Formula  Space group  Method  Electron effective mass [m_e]
CaAg2Se2  P-3m1  r2SCAN meta-GGA  0.14